Calculations on a Mg-for-B substitution in hexagonal boron nitride (at the measured lattice, charge 0, spin 1/2, about C1 symmetry, nucleus: B with 3 N at 1.39 to 1.47 Å, 3.02 Å from the atom with the most spin) with hybrid DFT (HSE06) yield a ¹¹B nuclear quadrupole coupling eQV_zz/h of 3.76 MHz, an electric field gradient asymmetry parameter of 0.27, a net spin within the atom's Voronoi cell of -0.001 electrons, a s-orbital spin population in the atom's PAW sphere of -0.001 electrons and a Np↑ − Np↓ in the atom's PAW sphere of -0.002 electrons.
Calculations on a substitutional Ag dopant in diamond (carbon) (charge +1, spin 1, about C3v symmetry, nucleus: C with 4 C at 1.53 to 1.56 Å, 2.55 Å from the atom with the most spin, mean of 3 alike) with hybrid DFT (HSE06) yield a carbon-13 contact hyperfine coupling of 5.99 MHz, a dipolar ¹³C hyperfine coupling constant T (A∥ = a_iso + 2T) of -0.56 MHz, a net spin within the atom's Voronoi cell of 0.016 electrons, a s-orbital spin population in the atom's PAW sphere of 0.002 electrons and a Np↑ − Np↓ in the atom's PAW sphere of 0.010 electrons.
Calculations on an orthorhombic (Pca2_1) Hf₀.₅Zr₀.₅O₂(001) ferroelectric capacitor with N-terminated TiN(111) electrodes at zero bias (8 cation planes thick, ordered alloy, rock-salt TiN strained to fit the film, abrupt single-domain model, polarization counted from cubic fluorite, with 1/2 O removed for each outermost cation at its top interface) with PBEsol on r2SCAN+rVV10 geometries (remark: not checked against measurements; an electrode reconstructed; such voltages were far off in lab checks, mostly with the wrong sign) yield a built-in voltage Vbi (top minus bottom electron barrier, D = 0) of -0.66 V.
With r2SCAN+rVV10, we obtain for the band of the Ga-O stretch of OH bonded to Ga (mixed with the Al-C stretch of CH3 bonded to Al; the higher in wavenumber of 2 such; 2 modes per cell) at the reacting site after the step O-H* + O-AlMe2* → (O)2AlMe* + CH4 (earlier: AlMe3 monomer binds at O-H and loses Me as CH4) on a-InGaZnO₄ terminated by OH at an areal density of 6.9 nm⁻² (1.2 nm² cell) (remark: not checked against measurements; one small patch, and a learned potential made the glass; noisy force constants; the product may have lower forms) an infrared band strength per cell for out-of-plane polarisation of 34 km/mol.
With r2SCAN+rVV10, we obtain for the reaction GaCl2* + H* → GaCl* + HCl(g) (elimination from an adsorbed fragment; the group's Cl leaves with the other site's H) at two bonded surface atoms (In-H and N-GaCl2) on otherwise clean InN(10-10) (1.61 nm² cell) (remark: not checked against measurements; the products lie above the transition state; the saddle covers only part of the step; the surface rearranged as it relaxed) a barrier height of 0.27 eV and an energetic span of the reaction path, desorption included (largest rise from any state to a later one) of 2.13 eV.
Calculations on a Zn atom (bonded to 4 O; 3.85 Å from the defect) at an O vacancy with one H 3.5 Å away (charge -1; as H on metal; the missing O was bonded to 1 In, 1 Ga and 1 Zn; the metals nearest to the vacant site are Zn at 1.7 Å, In at 1.9 Å, In at 2.4 Å, Zn at 3.3 Å and In at 3.4 Å) in amorphous In-Ga-Zn oxide (In:Ga:Zn = 2:1:2) with DFT (r2SCAN) (remark: such values missed their lab check; a learned potential made the glass; it may ionize in a larger cell; metals trap two of the electrons, and in HSE06 such forms are almost never as stable as charge +1) yield a ⁶⁷Zn C_Q of -17.2 MHz and a quadrupolar asymmetry parameter ηQ of 0.51.
With r2SCAN+rVV10, we obtain for a free-standing (001) film of 6 cation layers cut from monoclinic (P21/c) ZrO2 (2×1 cell, bare, doped with 2 Al for Zr and 1 O vacancy per 54 Å² cell, dopants in the middle layers) (remark: not checked against measurements; the doped film is only metastable) a site-averaged aluminum effective coordination number of 4.0, a mean aluminum bond length ⟨d⟩ of 1.787 Å, a mean Bader charge qB of aluminum of 2.49 e, a shortest Al–Al distance of 4.61 Å, a d_min(Al–V_O) of 2.59 Å and a mean change in the vectors of bonds distant from the dopant sites of 0.10 Å.
Calculations on a 6-atom Re cluster on bare NiAl(110) (lowest heaped or upright form) with r2SCAN+rVV10 (remark: the program warned about an electronic state) yield a minimum Re-Re interatomic distance in the cluster of 2.32 Å, a d_min(Al_surf) of 2.47 Å, a Q_Bader of the cluster of -1.59 e, a net spin magnetization of the cluster by Hirshfeld partitioning of 1.6 Bohr magnetons and an adhesion energy of the cluster to the support, without cluster relaxation energy (positive = attractive) of 14.67 eV.
Calculations on hydrogen transfer from adsorbed CH₂ to the Si-terminated HfSi(210) surface (b < c < a setting) to form adsorbed CH with harmonic transition-state theory on optB88-vdW//rev-vdW-DF2 (remark: the same calculation in rev-vdW-DF2 missed its lab check on barriers) yield a base-10 logarithm of the forward reaction rate constant in s⁻¹ at 200 °C of 3.5, a base-10 logarithm of the forward reaction rate constant in s⁻¹ at 300 °C of 5.2, a base-10 logarithm of the forward reaction rate constant in s⁻¹ at 400 °C of 6.4 and a common logarithm of the rate constant of the back reaction in s⁻¹ per site, at 300 °C and unit coverages of 6.6.
Calculations on an O atom (bonded to 4 In; to 2 In and 1 Ga without the defect; 1.91 Å from the defect) at an O vacancy with one H 3.5 Å away (charge -1; as H on metal; the missing O was bonded to 2 In and 1 Ga; the metals nearest to the vacant site are In at 1.7 Å, In at 1.8 Å, In at 2.1 Å, In at 3.0 Å and In at 3.6 Å) in amorphous In-Ga-Zn-O (In:Ga:Zn = 4:1:1) with DFT (r2SCAN) (remark: such values missed their lab check; a learned potential made the glass; it may ionize in a larger cell; metals trap two of the electrons, and in HSE06 such forms are almost never as stable as charge +1; the sign means little, as η is near 1) yield an electric quadrupole coupling constant C_Q of the O-17 nucleus of 3.02 MHz and a quadrupolar asymmetry parameter ηQ of 0.96.
Calculations on antipolar orthorhombic (Pbca) Hf₀.₅Zr₀.₅O₂ doped with 12.5 cat.% Gd, charge-compensated by oxygen vacancies on 3.12% of the O sites (clamped to the polar phase's (001) plane at -2% biaxial strain, in its own lowest orientation, one quasi-random Hf14Zr14Gd4O62 cell) with HSE06 on r2SCAN+rVV10 geometries (remark: not checked against measurements; 4f levels left out) yield a top of the occupied states relative to that of the polar orthorhombic Pca2_1 film, anion-aligned of -0.13 eV and a ΔEC relative to the polar Pca21 film (aligned at the anions) of -0.15 eV.
With DD-r2SCAN + one-dimensional multiphonon theory with HSE06 coupling, we obtain for a C-for-N substitution in sinoite (disilicon dinitride oxide) (net spin 0 μB at charge +1 and 1 μB at charge 0) (remark: such values missed their lab check badly, and real capture can be far faster) a hole capture cross section by direct multiphonon emission at 300 K for the defect in charge state 0 of 1.8e-14 cm².
With HSE06-D3(BJ)//r2SCAN+rVV10, we obtain for the reaction Ga-N-H* + TiCl4 → Ga-N-TiCl3* + HCl (next cycle's ligand exchange; following N-H* + GaMe3 → N-GaMe2* + CH4 and then N-GaMe2* + NH3 → N-GaMe(NH2)* + CH4 and then N-GaMe(NH2)* + NH3 → N-Ga(NH2)2* + CH4; the grafted Ga is bonded to one N and one NH2 of the surface) on β-Si₃N₄(0001) surface with 6.0 NH₂/nm² and 6.0 NH/nm² (1.50 nm² cell) (remark: r2SCAN+rVV10 missed its lab check on barriers; a higher saddle may lie on the way; the path ends above the lowest product, and the step's own rise may be far lower) an overall barrier for reaction and desorption, taken as the largest uphill energy difference from any earlier to any later state of 1.86 eV.
Calculations on interstitial H at the As core of the 90° Shockley partial in AlAs (aluminium arsenide) in F-43m, no. 216 (Burgers vector 1/6⟨112⟩, line along ⟨110⟩, glide plane (111), core structure: glide set, with the double-period reconstruction, one defect per 16.1 Å of line) with HSE06 on r2SCAN geometries (remark: not checked against measurements) yield a most stable charge state at the dislocation core with the Fermi level at mid-gap of -1 e, a most stable charge state in the bulk with the Fermi level at mid-gap of -1 e and a charge transition level ε(+1/-1) in the bulk, relative to the VBM of 1.04 eV.
Calculations on the gas-phase dissociative ionization e⁻ + Nb(O)H(OiPr)2 → Nb(O)H(OiPr)⁺ (rearranged) + OiPr + 2 e⁻ with PBE0-D3(BJ)//ωB97X-D3(BJ) (remark: not checked against measurements; a ground state's spin is unsure) yield a thermodynamic threshold (T = 0 K) of 12.08 eV.
Calculations on an extra Au atom in amorphous WSi2 (relaxed from the largest voids, mean over sites) with DFT (r2SCAN) (remark: not checked against measurements; a learned potential made the glass) yield a dissolution energy relative to bulk Au of 0.53 eV.
Calculations on a Rh-for-Si substitution in beta-carborundum (3C polytype, charge 0, spin 1/2, about C3v symmetry, nucleus: Rh with 4 C at 1.99 to 2.03 Å, part of the defect and with the most spin) with r2SCAN on HSE06 geometries (remark: transition-metal guests' couplings missed their lab check; the orbital term is left out, and may be large) yield an isotropic ¹⁰³Rh hyperfine coupling a of 15.8 MHz and an anisotropic ¹⁰³Rh hyperfine constant b (A∥ = a + 2b) of -16.1 MHz.
Calculations on a Mg atom (bonded to 2 C, and to 2 O of the surface) of intact adsorbed MgCp2 on bare anatase TiO2(101) (coverage 0.86 per nm²) with HSE06 ΔSCF on r2SCAN+rVV10 geometries (remark: its lab check passed, but had no case like this; partly dissociated, with a bond stretched by over 18%; its calibration, in a metal, may not carry over) yield a Mg 2p3/2 binding energy (referenced to the vacuum level of the adsorbate-free surface, calibrated to one measured line) of 55.82 eV.
With RPBE//rev-vdW-DF2, we obtain for decomposition of Si₃H₈* to SiH₃SiHSiH₃* + H* on Co/Si-terminated CoSi(100) preloaded with 1.9 (Cp)/nm² (1.56 nm² cell) a reverse activation barrier from the separately adsorbed products of 0.75 eV and a TS energy vs. gas-phase reactant of -1.12 eV.
With r2SCAN molecular dynamics, we obtain for one impact of a neutral 50 eV Ar atom on pristine tungsten (110) surface (incident along the normal, on a line that passes 1.57 Å from W at the top and 1.69 Å from W at the top, slab at 0 K, depths below the host's highest atom, negative above it) (remark: one trajectory, not a mean) an instantaneous slab kinetic energy (t = 28.2 fs) of 3.64 eV, an instantaneous slab kinetic energy (t = 34.9 fs) of 9.85 eV, an instantaneous slab kinetic energy (t = 39.4 fs) of 15.24 eV, an instantaneous slab kinetic energy (t = 49.1 fs) of 27.36 eV, an instantaneous slab kinetic energy (t = 67.7 fs) of 19.04 eV and an instantaneous slab kinetic energy (t = 92.3 fs) of 16.11 eV.
With LDA on r2SCAN+rVV10 geometries, we obtain for polar o-phase (Pca21) HfO₂(001) with RhAl(110) top and bottom contacts shorted together (8 cation planes thick, CsCl-type RhAl strained to fit the film, abrupt single-domain model, polarization counted from cubic fluorite) (remark: the same calculation in r2SCAN+rVV10 missed its lab check; includes any change in the interface's bonding) a ΔφBn on switching P from pointing toward the electrode to pointing away from it of -0.60 eV.
Calculations on the H-transfer step from adsorbed CHCHCHCHCC to the Rh(100) surface, CHCHCHCHCC* → CCHCHCHCC* + H* with r2SCAN+rVV10//rev-vdW-DF2 (remark: the same calculation in rev-vdW-DF2 missed its lab check) yield a forward barrier Ea,fwd, referenced to the adsorbed reactant of 0.61 eV.
Calculations on MoBr₄ adsorbed on Mo(110) already carrying 10.7 NH adsorbates per square nanometre (1.12 nm² cell) with RPBE//rev-vdW-DF2 (remark: the same calculation in rev-vdW-DF2 missed its lab check on clean surfaces; an adsorbed state may be short-lived; it may split as it lands; the clean surface was searched harder than the layer) yield a change in adsorption energy relative to the clean surface (positive = weaker binding) of 3.36 eV.
Calculations on the band of the antisymmetric Si-H stretch of SiH3 bonded to Si (mixed with the antisymmetric Si-H stretch of SiH3 bonded to C; one mode per cell) at the reacting site after the step Si2H6(g) → SiH3* + SiH3* (at the two atoms of one dimer (bare Si and bare C)) on Si(001)-(2×1):H surface (termination intact outside the sites involved) (2.4 nm² cell) with DFT (PBEsol) (remark: the product may have lower forms) yield an ω_harm of 2139 cm-1.